Calculated properties

HSE06 on r2SCAN geometries gives a Ga atom (bonded to 5 O; 3.06 Å from the defect) at an O vacancy holding one H (charge -1; as H on metal; the missing O was bonded to 1 In, 1 Ga and 2 Zn; nearest metals Zn at 1.6 Å, Zn at 1.9 Å, Ga at 2.2 Å, In at 2.6 Å and Ga at 3.0 Å) in amorphous InGaZnO4 (cooled at 3 K/ps) (remark: such values missed their lab check; a learned potential made the glass; metals trap two of the electrons, and in HSE06 such forms are almost never as stable as charge +1; the sign means little, as η is near 1) a quadrupole coupling C_Q of ⁷¹Ga of -8.4 MHz.

r2SCAN gives a Ga atom (bonded to 4 O; 3.05 Å from the defect) at an O vacancy (charge 0; the missing O was bonded to 1 In, 1 Ga and 1 Zn; nearest metals Zn at 1.5 Å, Ga at 1.6 Å, In at 2.5 Å, Ga at 3.1 Å and Ga at 3.1 Å) in amorphous In-Ga-Zn oxide (In:Ga:Zn = 1:3:2) (remark: such values missed their lab check; a learned potential made the glass) a quadrupole coupling C_Q of ⁷¹Ga of 16.9 MHz and a field-gradient asymmetry η of 0.48.